DFT results

Crystal	Space group	Method	Shear modulus [GPa]	Young's modulus [GPa]
ZrBa$_{4}$As$_{4}$	No. 137	r²SCAN+rVV10	17	44